Computed values

MgPdSn (P-62m) was studied in DFT (r2SCAN), where its flat-surface absorptance averaged over the solar spectrum equals 35 %, its quasi-static Q_LSPR (−ε_1/ε_2) at 633 nm equals 0.33, its reflectivity at 633 nm equals 56 %, its visible light transmittance of a film 10 nm thick equals 27 %, its reflectivity difference ΔR between polarisations at λ = 633 nm equals 35 points and its ω_p,mid/ω_p,max (principal values) equals 0.82.
Within DFT (r2SCAN), BaBiTe3 (P4/nmm) is found to have a flat-surface absorptance averaged over the solar spectrum of 40 %, a quasi-static Q_LSPR (−ε_1/ε_2) at 633 nm of 0.48, a reflectivity at 633 nm of 59 % and a visible light transmittance of a film 10 nm thick of 58 %.
AlBeRe3Si4 (I4mm) (wavelength: 633, thickness: 10) was studied in DFT (r2SCAN), where its flat-surface absorptance averaged over the solar spectrum equals 58 %, its visible light transmittance of a film 10 nm thick equals 36 %, its bandwidth of hyperbolic dispersion equals 0.00 eV and its reflectivity difference ΔR between polarisations at λ = 633 nm equals 7 points.
ThW2SiC (Cmcm) was studied in DFT (r2SCAN), where its flat-surface absorptance averaged over the solar spectrum equals 43 %, its quasi-static Q_LSPR (−ε_1/ε_2) at 532 nm equals 0.00, its reflectivity at 532 nm equals 50 %, its visible light transmittance of a film 10 nm thick equals 28 %, its reflectivity difference ΔR between polarisations at λ = 532 nm equals 9 points and its ω_p,mid/ω_p,max (principal values) equals 0.81.
AgTeSe (P-3m1) was studied in r2SCAN+rVV10, where its flat-surface absorptance averaged over the solar spectrum equals 20 %, its quasi-static Q_LSPR (−ε_1/ε_2) at 633 nm equals 1.19, its reflectivity at 633 nm equals 81 %, its visible light transmittance of a film 10 nm thick equals 18 %, its reflectivity difference ΔR between polarisations at λ = 633 nm equals 2 points and its avg. imaginary dielectric constant from band-to-band transitions (800–2500 nm) equals 73.0.
PtPdLi2 (R3m) was studied in DFT (r2SCAN), where its flat-surface absorptance averaged over the solar spectrum equals 37 %, its quasi-static Q_LSPR (−ε_1/ε_2) at 800 nm equals 1.31, its reflectivity at 800 nm equals 62 %, its visible light transmittance of a film 10 nm thick equals 50 %, its reflectivity difference ΔR between polarisations at λ = 800 nm equals 60 points and its ω_p,mid/ω_p,max (principal values) equals 1.
Within DFT (r2SCAN), TlLu2C (P6_3/mmc) is found to have a flat-surface absorptance averaged over the solar spectrum of 49 %, a quasi-static Q_LSPR (−ε_1/ε_2) at 800 nm of 0.00, a reflectivity at 800 nm of 51 %, a visible light transmittance of a film 10 nm thick of 40 %, a reflectivity difference ΔR between polarisations at λ = 800 nm of 22 points and an ω_p,mid/ω_p,max (principal values) of 1.
Ti2B (Cmcm) was studied in DFT (r2SCAN), where its flat-surface absorptance averaged over the solar spectrum equals 46 %, its quasi-static Q_LSPR (−ε_1/ε_2) at 633 nm equals 0.00, its reflectivity at 633 nm equals 47 %, its reflectivity difference ΔR between polarisations at λ = 633 nm equals 7 points and its ω_p,mid/ω_p,max (principal values) equals 0.86.
Within DFT (r2SCAN), ThTe4 (I4/mmm) is found to have a flat-surface absorptance averaged over the solar spectrum of 42 %, a quasi-static Q_LSPR (−ε_1/ε_2) at 633 nm of 0.09, a reflectivity at 633 nm of 54 % and a visible light transmittance of a film 10 nm thick of 47 %.
Within DFT (r2SCAN), Rh2Al9 (P21/c) is found to have a flat-surface absorptance averaged over the solar spectrum of 39 %, a quasi-static Q_LSPR (−ε_1/ε_2) at 633 nm of 0.00, a reflectivity at 633 nm of 57 %, a visible light transmittance of a film 10 nm thick of 14 %, a reflectivity difference ΔR between polarisations at λ = 633 nm of 5 points and an ω_p,mid/ω_p,max (principal values) of 0.81.
NiMgAs (Pnma) was studied in DFT (r2SCAN), where its flat-surface absorptance averaged over the solar spectrum equals 52 %, its quasi-static Q_LSPR (−ε_1/ε_2) at 633 nm equals 0.00, its reflectivity at 633 nm equals 35 %, its visible light transmittance of a film 10 nm thick equals 35 %, its reflectivity difference ΔR between polarisations at λ = 633 nm equals 18 points and its a* − b* equals 2.
Bi2PdBa (Cmcm) was studied in r2SCAN+rVV10, where its flat-surface absorptance averaged over the solar spectrum equals 46 %, its quasi-static Q_LSPR (−ε_1/ε_2) at 633 nm equals 0.09 and its reflectivity at 633 nm equals 51 %.
Within r2SCAN+rVV10, Co2YB2 (I4/mmm) is found to have a flat-surface absorptance averaged over the solar spectrum of 47 %, a quasi-static Q_LSPR (−ε_1/ε_2) at 633 nm of 0.00, a reflectivity at 633 nm of 51 %, a visible light transmittance of a film 10 nm thick of 32 %, a reflectivity difference ΔR between polarisations at λ = 633 nm of 0 points and an ω_p,mid/ω_p,max (principal values) of 0.77.
Within r2SCAN+rVV10, ZrSb3 (Im-3m) is found to have a flat-surface absorptance averaged over the solar spectrum of 31 %, a quasi-static Q_LSPR (−ε_1/ε_2) at 532 nm of 0.54, a reflectivity at 532 nm of 62 % and a visible light transmittance of a film 10 nm thick of 25 %.
BiMg2Li (Fm-3m) was studied in DFT (r2SCAN), where its flat-surface absorptance averaged over the solar spectrum equals 29 %, its quasi-static Q_LSPR (−ε_1/ε_2) at 300 nm equals 1.43, its reflectivity at 300 nm equals 71 %, its visible light transmittance of a film 10 nm thick equals 25 %, its reflectivity difference ΔR between polarisations at λ = 300 nm equals 0 points and its ω_p,mid/ω_p,max (principal values) equals 1.
CdCaLi (Cmcm) was studied in DFT (r2SCAN), where its flat-surface absorptance averaged over the solar spectrum equals 20 %, its quasi-static Q_LSPR (−ε_1/ε_2) at 633 nm equals 2.16, its reflectivity at 633 nm equals 81 %, its visible light transmittance of a film 10 nm thick equals 52 %, its reflectivity difference ΔR between polarisations at λ = 633 nm equals 14 points and its ω_p,mid/ω_p,max (principal values) equals 0.75.
Within DFT (r2SCAN), Y4NiCu3Si4 (Pm) is found to have a flat-surface absorptance averaged over the solar spectrum of 51 %, a quasi-static Q_LSPR (−ε_1/ε_2) at 633 nm of 0.00, a reflectivity at 633 nm of 51 %, a reflectivity difference ΔR between polarisations at λ = 633 nm of 9 points and an ω_p,mid/ω_p,max (principal values) of 0.92.
Rb2Zr5Se6S2 (P-3m1) was studied in DFT (r2SCAN), where its flat-surface absorptance averaged over the solar spectrum equals 55 %, its quasi-static Q_LSPR (−ε_1/ε_2) at 633 nm equals 0.38, its reflectivity at 633 nm equals 42 %, its visible light transmittance of a film 10 nm thick equals 59 %, its reflectivity difference ΔR between polarisations at λ = 633 nm equals 38 points and its ω_p,mid/ω_p,max (principal values) equals 1.
Bi3CuPd3Mg2 (P3m1) was studied in r2SCAN+rVV10, where its flat-surface absorptance averaged over the solar spectrum equals 39 % and its quasi-static Q_LSPR (−ε_1/ε_2) at 800 nm equals 1.05.
Within DFT (r2SCAN), AgMg3Ca2 (P6_3/mmc) is found to have a flat-surface absorptance averaged over the solar spectrum of 21 %, a quasi-static Q_LSPR (−ε_1/ε_2) at 300 nm of 0.64, a reflectivity at 300 nm of 42 % and a visible light transmittance of a film 10 nm thick of 47 %.
SrMgIn8 (P4/m) was studied in DFT (r2SCAN), where its flat-surface absorptance averaged over the solar spectrum equals 17 %, its quasi-static Q_LSPR (−ε_1/ε_2) at 633 nm equals 1.44, its reflectivity at 633 nm equals 83 % and its visible light transmittance of a film 10 nm thick equals 16 %.
InPt2Sr2 (C2/c) was studied in DFT (r2SCAN), where its flat-surface absorptance averaged over the solar spectrum equals 44 %, its quasi-static Q_LSPR (−ε_1/ε_2) at 250 nm equals 0.21, its reflectivity at 250 nm equals 39 % and its visible light transmittance of a film 10 nm thick equals 31 %.
Within DFT (r2SCAN), In9Ni2K (P6/mmm) is found to have a flat-surface absorptance averaged over the solar spectrum of 32 %, a quasi-static Q_LSPR (−ε_1/ε_2) at 633 nm of 0.53, a reflectivity at 633 nm of 69 %, a visible light transmittance of a film 10 nm thick of 17 %, a reflectivity difference ΔR between polarisations at λ = 633 nm of 15 points and an avg. imaginary dielectric constant from band-to-band transitions (800–2500 nm) of 50.9.
In2Au3Li6Sb (I-4m2) was studied in DFT (r2SCAN), where its flat-surface absorptance averaged over the solar spectrum equals 34 %, its quasi-static Q_LSPR (−ε_1/ε_2) at 633 nm equals 1.38, its reflectivity at 633 nm equals 70 %, its visible light transmittance of a film 10 nm thick equals 60 %, its reflectivity difference ΔR between polarisations at λ = 633 nm equals 4 points and its ω_p,mid/ω_p,max (principal values) equals 1.